First-principles data

| Formula | Symmetry | Case | Functional | Remark | Result |
|---|---|---|---|---|---|
| Sn adatom on freestanding 1T-PtSe$_2$ (monolayer) with an isolated Pt vacancy | - | - | rev-vdW-DF2 on r2SCAN+rVV10 geometries | not checked against measurements; may not be converged; the atom pulls one of the sheet's from its place; a trap on the path costs more to leave; from below, a trap on the path costs more to leave; assumes that the spin changes freely; leaving the opening costs more | penetration barrier from above, relative to the landing site 1.06 eV; permeation barrier through the sheet from the lower side, relative to the adsorption site where the atom lands 1.14 eV |
| hydrogen diffusion from below toward the Mo(100) surface | - | adsorbate density 15.1 H nm⁻² (12/cell), subsurface-to-surface path of the weakest-bound atom between its lowest-energy sites, initial depth up to 2.15 Å, remaining adsorbates on the surface | r2SCAN+rVV10 on rescaled rev-vdW-DF2 geometries | not checked against measurements | overall energy barrier without zero-point correction 0.17 eV |
| HfZrO4 | Pc | F on O's site next to Ta on Hf's site, an ordered alloy, in its lowest form at each charge | DFT-HSE06 | the pair may not be bound; its two charges lie on unlike sites or axes; not checked against measurements | (+/2−) thermodynamic transition level above the valence band edge 4.92 eV; shift per unit pressure of the (+1/-2) defect level measured from the valence band edge, E$_T$ − E$_V$ 9 meV/GPa; pressure derivative of the (+1/-2) level depth below the conduction-band minimum 1 meV/GPa |
| [Cu(NO$_3$)$_2$(H$_2$O)$_4$](aq) + NO$_3$⁻(aq) ⇌ [Cu(NO$_3$)$_3$(H$_2$O)$_3$]⁻(aq) + H$_2$O | - | ligand, in any protonation state: nitrate | ωB97M-V/SMD//B3LYP-D4 with 12 explicit outer waters | this method missed its lab check; the method's mean absolute error on like measurements is 2.5 log units | log10 of the stability constant at 25 °C 0.7; standard Gibbs free energy of reaction at 25 °C -3.8 kJ/mol |
| amorphous mixed oxide of indium, gallium and zinc in the atomic proportions 1:4:1 | - | Ga atom (bonded to 4 O; 3.26 Å from the defect) at interstitial H (charge +1; as a hydroxyl; nearest metals Zn at 2.4 Å, Ga at 2.6 Å, In at 2.7 Å, Ga at 2.9 Å and Ga at 3.3 Å) | DFT-r2SCAN | not checked against measurements; a learned potential made the glass; without the cell's charged background, about 0.2 eV higher per unit of positive charge; with the core hole its sign may differ | initial-state ΔBE(Ga 1s) vs. the Ga mean in the defect-free film -0.01 eV; Ga 1s BE shift (initial state only, same atom, defective minus pristine) -0.06 eV |
| intermediate of the gas-phase silylation Ir(EtCp)(CO)2 + SiH4 → Ir(SiH3)(CO)2 + EtCpH | - | singlet, whose only reacting bonds are the old Ir-C and the new Ir-Si; EtCpH: 1-ethylcyclopentadiene | PW6B95-D3(BJ)//ωB97X-D3(BJ) | not checked against measurements | ΔH(298 K) relative to separated reactants 21.0 kJ/mol |
| amorphous HfSiO4 | - | reaction Si-O + NH3 → Si-NH2 + H-O of one molecule with one Si-O bond, at one 1.62 Å bond picked as typical, with the attacked Si bonded to 4 O, and the leaving O to 2 Si at an angle of 133° to the bond, at the transition state | r2SCAN+rVV10 | a learned potential made the glass; other bonds change too; a higher saddle may lie on the way; the search may have missed a lower form | imaginary normal-mode frequency with the remainder of the glass matrix immobilized 677 cm⁻¹; Si–O distance for the scissile bond (attacked to departing atom) 3.46 angstrom; Si–N distance (attacked atom to the molecule's N) 1.76 angstrom; distance d(N–H) between the molecule's N and the H being transferred 1.42 angstrom; leaving O–transferred H separation 1.13 angstrom |
| amorphous HfOF2 | - | ligand transfer F* + HCl → Cl* + HF, which hands Cl to a top Hf atom (originally bonded to 6 F), 1.39 nm² cell | transition-state theory on ωB97M-V//r2SCAN+rVV10 | r2SCAN+rVV10 missed its lab check on barriers; one site of one small amorphous model; the barrier may be largely the molecule's release from another site; the products lie above the transition state | log10 of the pseudo-first-order rate constant in s⁻¹ per free site, from the gas at 1 Torr and 150 °C -0.2; log10 of the pseudo-first-order rate constant in s⁻¹ per free site, from the gas at 1 Torr and 250 °C 0.3; log10 of the pseudo-first-order rate constant in s⁻¹ per free site, from the gas at 1 Torr and 350 °C 0.7; log10(k/s⁻¹) from the adsorbed state at 150 °C 4.5; log10(k/s⁻¹) from the adsorbed state at 250 °C 6.1; log10(k/s⁻¹) from the adsorbed state at 350 °C 7.1 |
| A-type La$_2$O$_3$ | - | Cr$_\text{La}$, total spin moment of 4 μB in the -1 charge state and 5 μB in the -2 charge state, with a metastable structure in the -1 charge state | DFT-HSE06 | one charge is never the lowest (negative U); the spin is unsure | configuration-coordinate difference ΔQ between the q = -1 and q = -2 equilibrium geometries 3.77 amu^½ Å; ΔR$_{max}$ between charge states -1 and -2 0.37 angstrom |
| amorphous mixed oxide of indium, gallium and zinc in the atomic proportions 1:2:1 | - | Zn atom (neighbours O at 1.92, 1.93 and 1.95 Å; H at 1.71 Å; nearest metal Ga at 3.12 Å; 1.71 Å from the defect) at an O vacancy holding one H (charge +1; as H on metal; the missing O was bonded to 2 In, 1 Ga and 1 Zn; nearest metals Zn at 2.0 Å, In at 2.2 Å, In at 2.3 Å, Ga at 2.5 Å and In at 3.3 Å) | HSE06 on r2SCAN geometries | such values missed their lab check; a learned potential made the glass | C_Q(⁶⁷Zn) 13.3 MHz; quadrupole asymmetry parameter η 0.63 |
| In-doped wurtzite GaN with In on 16.7% of cation sites | - | biaxially strained (-2%) (0001) film, single Ga$_{40}$In$_8$N$_{48}$ SQS, coherent polarization reversal through the layered hexagonal phase | r2SCAN+rVV10 | this method missed its lab check; real films switch at far lower fields | theoretical intrinsic coercivity from the steepest slope of the polarization-reversal path, forward 52.2 MV/cm; ideal coercive field from the steepest point of the switching energy profile, backward 52.2 MV/cm |
| Pca2_1 Hf$_{0.5}$Zr$_{0.5}$O$_2$(111) ferroelectric capacitor with Ir(111) electrodes under short-circuit boundary conditions | - | 6 cation planes thick, ordered alloy, fcc Ir strained to fit the film, abrupt single-domain model, polarization counted from cubic fluorite, with 1/2 O added for each outermost cation at its top interface, at the top electrode | r2SCAN+rVV10 | this method missed its lab check; includes any change in the interface's bonding | change in electron Schottky barrier height on polarization reversal (P away from minus toward the electrode) 0.28 eV; effective screening length 0.039 angstrom |